Simulation summary

[optB88-vdW] Pd4Zn2SnGe (P4/mmm), neutral Pd vacancy, 32-atom cell: electronic density of states near the Fermi level (within about 0.4 eV) = 0.371 states/eV per atom
[DFT-PBEsol] Zn2HgSeTe2 (I-4m2), neutral tellurium vacancy (V_Te), 30-atom cell: average nearest-neighbor outward relaxation at the defect site = -0.244 Å, largest displacement of a host atom = 0.956 Å